Computed values

PBEsol run on NpPd3 (0001) surface (P63/mmc, hexagonal), 21.3 Å film finished: work function Φ = 3.94 eV
PBEsol run on CoGeZr (001) surface (P4/nmm, tetragonal), 12.8 Å film finished: work function Φ = 3.13 eV
r2SCAN+SOC run on Au2Ga2Y (100) surface (I4/mmm, tetragonal), 4.0 Å film finished: work function Φ = 4.52 eV
r²SCAN run on Au2HfZn (110) surface (Fm-3m, cubic), 9.2 Å film finished: work function Φ = 4.57 eV
vdW-DF3-opt1 run on ordered YTe0.5Se0.5 (110) surface (P4mm, tetragonal), 14.5 Å film finished: work function Φ = 3.14 eV
r²SCAN run on AuPd2Zr2 (001) surface (Cmcm, orthorhombic), 4.9 Å film finished: work function Φ = 3.94 eV
v2-sregTM run on TiMo (Pmmn), (001) surface, 8.9 Å film finished: work function Φ = 4.67 eV
HISS run on InMgSr3 (001) surface (Cmcm, orthorhombic), 8.7 Å film finished: work function Φ = 2.95 eV
PBEsol run on Cu2GaZr (10-10) surface (P63/mmc, hexagonal), 3.6 Å film finished: work function Φ = 3.83 eV
PBEsol run on B2Mg, (10-11)-oriented slab, about 11 Å thick, with Au for the outermost Mg finished: work function Φ = 4.69 eV
GAM run on C3N2Ti8 (110) surface (C2/m, monoclinic), 5.1 Å film finished: work function Φ = 3.40 eV
PBEsol run on ScHfIr2 (I4/mmm), (100) surface, 4.4 Å film finished: work function Φ = 4.02 eV
LDA run on Ir4Rh5 (110) surface (I4/mmm, tetragonal), 11.4 Å film finished: work function Φ = 5.53 eV
r²SCAN run on ordered Hf0.8Zr0.2C (100) surface (I4/m, tetragonal), 14.6 Å film finished: work function Φ = 3.73 eV
PBEsol run on MgSc2Sn2 (P4/mbm), (100) surface, 7.4 Å film finished: work function Φ = 3.54 eV
GAM run on Ag5Au (10-10) surface (P-62m, hexagonal), 17.1 Å film finished: work function Φ = 4.02 eV
PBEsol run on Ag2ScY3 (110) surface (P4/mmm, tetragonal), 7.5 Å film finished: work function Φ = 3.21 eV
HSE06 run on Al3CuPd4 (110) surface (P4/mmm, tetragonal), 8.6 Å film finished: work function Φ = 4.71 eV
PBEsol run on InNiO3 (001) surface (Pnma, orthorhombic), 10.2 Å film (remark: doubtful) finished: work function Φ = 5.71 eV
PBEsol run on IrSi3Y (100) surface (I4mm, tetragonal), 4.2 Å film finished: work function Φ = 4.48 eV
r2SCAN+rVV10+SOC run on InZr2 (10-10) surface (P63/mmc, hexagonal), 8.7 Å film finished: work function Φ = 3.90 eV
PBEsol run on HfS3Se3Sn2, neutral missing sulfur atom (v_S) (next to 1 Hf and 2 Sn) in a sheet, 27-atom cell finished: work function Φ = 5.07 eV
PBEsol run on AlFe3Ge (10-11) surface (R-3m, rhombohedral), 8.4 Å film finished: work function Φ = 4.48 eV
HSE12s run on Hf2Ni3CuAl2 (P3m1), (11-20) surface, 8.2 Å film finished: work function Φ = 4.26 eV
r²SCAN run on CuGeU (11-20) surface (P-6m2, hexagonal), 6.1 Å film finished: work function Φ = 3.86 eV
PBEsol run on CoGa3Hf3 (100) surface (C2/m, monoclinic), 9.3 Å film finished: work function Φ = 3.94 eV
HSE06 run on La5RuTe4 (001) surface (I4/m, tetragonal), 12.8 Å film finished: work function Φ = 3.21 eV
r²SCAN run on Ge2TiZr2 (100) surface (P4/mbm, tetragonal), 10.4 Å film finished: work function Φ = 3.51 eV
HSE06 run on Al2Cu3Zn (001) surface (Imma, orthorhombic), 6.3 Å film finished: work function Φ = 4.69 eV
r²SCAN run on CoNi2Pd (100) surface (I-4m2, tetragonal), 8.9 Å film finished: work function Φ = 4.75 eV
HSE06 run on Al3AuRu2 (110) surface (P4/mmm, tetragonal), 8.7 Å film finished: work function Φ = 4.81 eV
HSEsol run on In2Mg6N (111) surface (Fm-3m, cubic), 15.3 Å film finished: work function Φ = 3.96 eV